First-principles data

Within DFT-r2SCAN, intermetallic Ti$_{2}$Cu$_{3}$(103) [P4/nmm] is found to have a surface energy per unit area of 2.32 J/m².
Ti$_{8}$Al$_{4}$CN$_{3}$(10$\bar{1}$0) [P$\bar{3}$m1] was studied in DFT-r2SCAN, where its surface energy per unit area equals 1.91 J/m².
The (110) face of bismuth tantalum oxide Bi$_{3}$TaO$_{7}$ [C222$_{1}$] was studied in DFT-r2SCAN, where its surface energy per unit area equals 0.54 J/m².
The (130) surface of Zr3CuS [Cmcm] was studied in DFT-r2SCAN, where its surface energy per unit area equals 1.27 J/m².
Within DFT-r2SCAN, the (221) surface of L12 Mn3Sb [Pm-3m] is found to have a surface energy per unit area of 1.05 J/m².
intermetallic FeCo$_{2}$(102) [P4/mmm] was studied in DFT-r2SCAN, where its surface energy per unit area equals 2.72 J/m².
Sr$_{3}$CaSi$_{2}$O$_{8}$(001) [C2/c] was studied in DFT-r2SCAN (remark: may be polar), where its surface energy per unit area equals 1.96 J/m².
intermetallic Nb$_{3}$Mo$_{7}$(401) [C2/m] was studied in r2SCAN+rVV10, where its surface energy per unit area equals 3.51 J/m².
The (101) face of barium vanadium oxide Ba$_{2}$V$_{2}$O$_{5}$ [P4/mmm] was studied in DFT-r2SCAN, where its surface energy per unit area equals 0.86 J/m².
alpha-copper(II) pyroarsenate(010) was studied in DFT-r2SCAN, where its surface energy per unit area equals 0.63 J/m².
Within DFT-r2SCAN, the (0001) surface of PtAg2 [P-3m1] is found to have a surface energy per unit area of 1.09 J/m².
Within DFT-r2SCAN, perovskite YGaO$_{3}$(120) [Pnma] is found to have a surface energy per unit area of 1.54 J/m².
Within RPBE, indium triphosphide(0001) [R$\bar{3}$m] is found to have a surface energy per unit area of 0.19 J/m².
The (10-1) surface of Ni2VTe3 [P21/m] was studied in DFT-r2SCAN, where its surface energy per unit area equals 0.06 J/m².
B2 TiZn(210) [Pm$\bar{3}$m] was studied in DFT-r2SCAN, where its surface energy per unit area equals 2.22 J/m².
The (110) face of magnesium mercury zinc sulfide Mg$_{2}$HgZnS$_{4}$ [I$\bar{4}$2m] was studied in r2SCAN+rVV10, where its surface energy per unit area equals 0.64 J/m².